DFT-r2SCAN gives the Ni3Ti-type ZrPd3(0001) surface (6.9 Å film) an average distance from each atom to its closest neighbor of 2.777 Å, a separation of the film's two opposite outermost atomic planes of 4.561 Å and a minimum nearest-neighbour distance of 2.766 Å. MS0 predicts that the Ti2WRu(110) surface [P4/mmm, no. 123] (6.5 Å film) (remark: doubtful: it includes the strain energy of another functional's geometry) has a surface formation energy of 2.96 J/m².